RPBE on r2SCAN geometries predicts that dissolved Mo in Ni₂Al₃ (P3̄m1) (rich limits set by the pure elements or spontaneous vacancies, ignoring other compounds) (remark: the same calculation in r2SCAN missed its lab check; this route is in doubt) has an equilibrium activation energy of diffusion by Ni vacancies, from its most stable site (Ni-rich) of 5.07 eV, an equilibrium activation energy of diffusion by Al vacancies, from its most stable site (Ni-rich) of 2.59 eV, an equilibrium activation energy of diffusion by Ni vacancies, from its most stable site (Al-rich) of 1.89 eV and an equilibrium activation energy of diffusion by Al vacancies, from its most stable site (Al-rich) of 4.37 eV.